Calculations on Tm6Fe2Cd (space group Immm) with DFT-r2SCAN yield a ρ of 9.39 g/cc, a signed distance to the hull of all other phases (positive above) of 29 meV atom⁻¹ and a density of states at the Fermi level of 0.91 per eV per atom.
With DFT-r2SCAN, we obtain for intermetallic AuZnAl (space group Fddd) a ρ of 8.83 g/cc, a signed distance to the hull of all other phases (positive above) of 33 meV atom⁻¹, a cohesive energy of the solid of 3.14 eV atom⁻¹ and a density of states at the Fermi level of 0.31 per eV per atom.
With DFT-r2SCAN, we obtain for δ-MoN (space group P6_3mc) a ρ of 9.09 g/cc, a cohesive energy of the solid of 5.72 eV atom⁻¹ and a density of states at the Fermi level of 0.34 per eV per atom. In the lab, MoN (hexagonal) shows a density of 9.18 g/cm³ (theoretical (full) density).
With DFT-r2SCAN, we obtain for Sr6CaH12 (strontium calcium hydride) (space group R-3) a ρ of 2.81 g/cc, a signed distance to the hull of all other phases (positive above) of 61 meV atom⁻¹, a cohesive energy of the solid of 2.72 eV atom⁻¹ and a density of states at the Fermi level of 0.23 per eV per atom.
Calculations on ordered Mg0.25Zn0.75Se (space group I-42m) with DFT-r2SCAN yield a ρ of 4.72 g/cc, a signed distance to the hull of all other phases (positive above) of 11 meV atom⁻¹ and a cohesive energy of the solid of 3.02 eV atom⁻¹.
Calculations on intermetallic Sc3MgIn4 (space group I4/mmm) with DFT-r2SCAN yield a ρ of 5.80 g/cc, a signed distance to the hull of all other phases (positive above) of 23 meV atom⁻¹, a cohesive energy of the solid of 3.40 eV atom⁻¹ and a density of states at the Fermi level of 0.47 per eV per atom.
With DFT-r2SCAN, we obtain for HfFe2Si2 (hafnium iron silicide) (space group Pbcm) a ρ of 8.75 g/cc, a signed distance to the hull of all other phases (positive above) of -14 meV atom⁻¹, a cohesive energy of the solid of 5.54 eV atom⁻¹ and a density of states at the Fermi level of 0.49 per eV per atom.
Calculations on tsumgallite (GaO(OH)) with r²SCAN+rVV10 yield a ρ of 5.26 g/cc, a signed distance to the hull of all other phases (positive above) of -19 meV atom⁻¹ and a cohesive energy of the solid of 4.55 eV atom⁻¹. Experiment gives it a density of 5.2 g/cm³ (orthorhombic).
Calculations on Zr2GeTe (space group R3m) with DFT-r2SCAN yield a ρ of 7.01 g/cc, a signed distance to the hull of all other phases (positive above) of 24 meV atom⁻¹, a cohesive energy of the solid of 5.35 eV atom⁻¹ and a density of states at the Fermi level of 0.10 per eV per atom.
With DFT-r2SCAN, we obtain for wurtzite ZnSe a ρ of 5.27 g/cc, a signed distance to the hull of all other phases (positive above) of -523 meV atom⁻¹ and a cohesive energy of the solid of 2.85 eV atom⁻¹. In the lab, it shows a density of 5.28 g/cm³ (wurtzite). In the lab, ZnSe (F-43m) shows a cohesive energy of 124.5 kcal/mol.
Calculations on KGdThTe6 (potassium gadolinium thorium telluride) (space group Amm2) with DFT-r2SCAN yield a ρ of 5.96 g/cc, a signed distance to the hull of all other phases (positive above) of 26 meV atom⁻¹ and a cohesive energy of the solid of 3.94 eV atom⁻¹.
With DFT-r2SCAN, we obtain for TlInGa2Se4 (space group I422) a ρ of 6.09 g/cc, a signed distance to the hull of all other phases (positive above) of 58 meV atom⁻¹ and a cohesive energy of the solid of 3.17 eV atom⁻¹.